Simulation summary

C20H14ClNO4 (space group No. 2) by r2SCAN+rVV10 => E above hull 255 meV atom⁻¹, E_coh 5.30 eV atom⁻¹, mass density 1.55 g/cm^3